| compound | case | functional | remark | result |
|---|---|---|---|---|
| Al(111) with one top-layer Al atom replaced by Ti | - | rev-vdW-DF2 | - | Δz of Ti from the topmost clean-surface atoms (positive outward) -0.15 Å; Ti offset from the lattice site 0.15 Å; distance between Ti and the closest Al atom 2.76 Å; partial charge on Ti from Bader analysis 0.80 e; maximum atomic displacement d_max in the host 0.05 Å |
| Ti in place of one Ir atom 0.6 Å below the Si-terminated IrSi(011) surface | axes b < a < c | rev-vdW-DF2 | - | Δz of Ti from the topmost clean-surface atoms (positive outward) -0.15 Å; Ti offset from the lattice site 0.48 Å; distance between Ti and the closest Si atom 2.52 Å; distance between Ti and the closest Ir atom 2.59 Å; partial charge on Ti from Bader analysis 1.26 e; maximum atomic displacement d_max in the host 0.25 Å |
| Pt(111) with one top-layer Pt atom replaced by Ti | - | rev-vdW-DF2 | - | Δz of Ti from the topmost clean-surface atoms (positive outward) -0.13 Å; Ti offset from the lattice site 0.13 Å; distance between Ti and the closest Pt atom 2.64 Å; partial charge on Ti from Bader analysis 1.52 e; maximum atomic displacement d_max in the host 0.07 Å |
| one titanium atom incorporated on the aluminum sublattice in the outermost plane of the aluminum-terminated (100) face of RuAl | - | rev-vdW-DF2 | - | Δz of Ti from the topmost clean-surface atoms (positive outward) 0.04 Å; Ti offset from the lattice site 0.04 Å; distance between Ti and the closest Ru atom 2.46 Å; distance between Ti and the closest Al atom 2.86 Å; partial charge on Ti from Bader analysis 1.12 e; maximum atomic displacement d_max in the host 0.04 Å |
| Ir(100) with one top-layer Ir atom replaced by Ti | - | rev-vdW-DF2 | the real surface reconstructs, unlike this one | Δz of Ti from the topmost clean-surface atoms (positive outward) 0.11 Å; Ti offset from the lattice site 0.11 Å; distance between Ti and the closest Ir atom 2.68 Å; partial charge on Ti from Bader analysis 1.37 e; maximum atomic displacement d_max in the host 0.06 Å |
| Ti in place of one Nb atom 2.2 Å below the Nb(110) surface | - | rev-vdW-DF2 | - | Δz of Ti from the topmost clean-surface atoms (positive outward) -2.24 Å; Ti offset from the lattice site 0.01 Å; distance between Ti and the closest Nb atom 2.79 Å; partial charge on Ti from Bader analysis 0.86 e; maximum atomic displacement d_max in the host 0.09 Å |
| Ti in place of one N atom 4.8 Å below the N-terminated ε-TaN(10-11) surface | Ti relaxes off the site | rev-vdW-DF2 | metastable, as a structure with a displaced host atom lies over 1 eV lower | Δz of Ti from the topmost clean-surface atoms (positive outward) -4.32 Å; Ti offset from the lattice site 0.99 Å; distance between Ti and the closest Ta atom 2.21 Å; distance between Ti and the closest N atom 2.22 Å; partial charge on Ti from Bader analysis 0.43 e; maximum atomic displacement d_max in the host 0.64 Å |
| substitutional Ti at the Mo site 1.2 Å below the Si-terminated (10-11) surface of hexagonal MoSi2 | - | rev-vdW-DF2 | - | Δz of Ti from the topmost clean-surface atoms (positive outward) -1.04 Å; Ti offset from the lattice site 0.16 Å; distance between Ti and the closest Si atom 2.55 Å; partial charge on Ti from Bader analysis 1.14 e; maximum atomic displacement d_max in the host 0.14 Å |